Computed values

Within r2SCAN+rVV10, Nb₂Ra₃S₇ (#139) is found to have a real dielectric function ε_1(633 nm) of 7.0 and an imaginary dielectric function ε_2(633 nm) of 2.7. Pd₈BBi₂ (#12) was studied in r2SCAN, where its real dielectric function ε_1(633 nm) equals -4.7 and its imaginary dielectric function ε_2(633 nm) equals 16. TaCo4Al3 (I4/mmm) was studied in r2SCAN, where its real dielectric function ε_1(633 nm) equals 8.4 and its imaginary dielectric function ε_2(633 nm) equals 16. Sn₆Rh₄La (#121) was studied in r2SCAN, where its real dielectric function ε_1(633 nm) equals 15 and its imaginary dielectric function ε_2(633 nm) equals 21. Within r2SCAN, FeNi₃Se₄ (#215) is found to have a real dielectric function ε_1(633 nm) of -4.2 and an imaginary dielectric function ε_2(633 nm) of 9.9. Al₅CuSc₆ (#65) was studied in r2SCAN, where its real dielectric function ε_1(633 nm) equals -0.29 and its imaginary dielectric function ε_2(633 nm) equals 27. Within r2SCAN+rVV10, TaSnTe₂ (#194) is found to have a real dielectric function ε_1(633 nm) of 5.9 and an imaginary dielectric function ε_2(633 nm) of 15. Within r2SCAN, CuPt₉Y₂ (#123) is found to have a real dielectric function ε_1(633 nm) of 8.7 and an imaginary dielectric function ε_2(633 nm) of 23. Sc7Ru3 (C2/m) was studied in r2SCAN, where its real dielectric function ε_1(633 nm) equals 4.0 and its imaginary dielectric function ε_2(633 nm) equals 28. ordered ScIn₀.₅Al₀.₅ (#123) was studied in r2SCAN, where its real dielectric function ε_1(633 nm) equals 1.4 and its imaginary dielectric function ε_2(633 nm) equals 17. Y2IrAg (Fm-3m) was studied in r2SCAN, where its real dielectric function ε_1(633 nm) equals -0.60 and its imaginary dielectric function ε_2(633 nm) equals 10. Within r2SCAN, IrNiTe₆ (#148) is found to have a real dielectric function ε_1(633 nm) of -9.2 and an imaginary dielectric function ε_2(633 nm) of 26.